Simulation summary

At the HSE06 (partly with r2SCAN force constants) + T-matrix and Boltzmann transport level, Hf on Al's site in zinc-blende AlAs (F-43m) (charge +1, no free-carrier scattering) (remark: the same calculation in r2SCAN missed its lab check on dopants that give free carriers; the defect's scattering is probably a little low) shows a lattice thermal conductivity at 300 K (1e17 defects/cm³) of 99.2 W/(m K), a lattice thermal conductivity at 300 K (1e18 defects/cm³) of 92.5 W/(m K), a lattice thermal conductivity at 300 K (1e19 defects/cm³) of 65.8 W/(m K), a lattice thermal conductivity at 300 K (1e20 defects/cm³) of 27.7 W/(m K) and a lattice thermal conductivity at 300 K (1e21 defects/cm³) of 8.82 W/(m K).
According to LAK ΔSCF on r2SCAN geometries, amorphous Ga-Zn-O with Ga:Zn = 1:2 (defect-free, melt-quenched sample 1) (remark: such values missed their lab check; a learned potential made the glass) has a change in the mean binding-energy difference O 1s less Ga 2p (relative to crystalline β-Ga2O3) of -0.10 eV and a change in the mean binding-energy difference O 1s less Zn 2p (relative to crystalline ZnO) of -0.18 eV.
At the r2SCAN-D4//ωB97X-D3(BJ) level, the gas-phase ion-pair formation e⁻ + Si(NMe2)2(OMe) → Si(NMe2)2⁺ + OCH3⁻ + e⁻ (remark: not checked against measurements) shows a thermochemical threshold energy at 0 K of 8.79 eV.
At the HSE level, a defect pair of Al-site Hf and N-site O (Hf$_\text{Al}$–O$_\text{N}$) in aluminum nitride (AlN) (minimum-energy configuration at every charge state) (remark: not checked against measurements) shows a relaxation volume (charge +1, Fermi level at the valence band top) of 8.5 Å³, a relaxation volume (charge +1, Fermi level at the conduction band bottom) of 15.5 Å³, a slope of the formation energy with tensile biaxial strain in the (001) plane (charge +1, Fermi level at the valence band top) of -101 meV/%, a slope of the formation energy with tensile strain under uniaxial stress along [100] (charge +1, Fermi level at the valence band top, minimum over orientations) of -49 meV/% and a slope of the formation energy with tensile strain under uniaxial stress along [100] (charge +1, Fermi level at the valence band top, maximum over orientations) of -20 meV/%.
At the r2SCAN ΔSCF on r2SCAN+rVV10 geometries level, a Cl atom (in Cl3MoO; bonded to Mo, and to Ru of the surface; one of 2 alike) of reacted MoOCl4 (split into Cl3MoO (on O and Ru) and Cl (on Ru)) on Ru(0001)-(2×2) with 0.25 ML of O in hcp sites (coverage = 0.99/nm2) (remark: its lab check passed, but had no case like this; other products may be lower) shows a core-level Cl 2p3/2 binding energy (from the Fermi level, calibrated to one measured line) of 198.25 eV.
At the PBEsol on r2SCAN geometries level, a recoiling Si atom in Si3N4 (β-Si3N4 structure, bonded to 4 N, 182-atom cell at 0 K, kicked about 3° off [10-10], 51° from pointing at a bonded neighbour, on a line that passes 1.1 Å from the Si atom 2.8 Å ahead, one trajectory after a recoil of 35.7 eV) (remark: not checked against measurements) shows an energy stored in the relaxed damage of 12.99 eV.
At the ωB97M-V/SMD//B3LYP-D4 level, the aqueous cleavage of the In-O bond of In(OH)2(H2O)-OGa(OH)2(H2O) (a cluster model of an oxide of In, Ga, Zn or Sn, such as IGZO or ITO) by F⁻ (3 further explicit waters, etchant at 1 mol/L, a path on which the metal first binds the new group) (remark: this method missed its lab check; includes the metal's uptake of water; the metal may hold too few waters; forms with a further bridge, which can be much lower, were left out) shows a Gibbs energy of the reactant complex relative to the separated reactants (25 °C) of -24.1 kJ/mol, a Gibbs energy of the first transition state relative to the separated reactants (In-F forms, 25 °C) of 1.0 kJ/mol, a Gibbs energy of the intermediate relative to the separated reactants (with the bond whole and a new group other than water on the metal, 25 °C) of -39.5 kJ/mol, a Gibbs energy of the second transition state relative to the separated reactants (In-O breaks, 25 °C) of -9.6 kJ/mol and a Gibbs energy of the product complex relative to the separated reactants (25 °C) of -15.2 kJ/mol.
At the PBE0-D3(BJ)//ωB97X-D3(BJ) level, gaseous TiHCl (name: chlorohydridotitanium) (remark: not checked against measurements; a ground state's spin is unsure) shows an adiabatic electron affinity of 1.01 eV and an anion vertical detachment energy of 1.19 eV.